Calculated properties

With harmonic phonons in HSE06 (as a correction to r²SCAN's), we obtain for Ta2Ru4ZnSn in I41/amd (element: Sn) a per-axis RMS thermal displacement of Sn atoms at 0 K from HSE06 of 0.0296 angstrom and a per-axis RMS thermal displacement of Sn atoms at 298 K from HSE06 of 0.053 angstrom.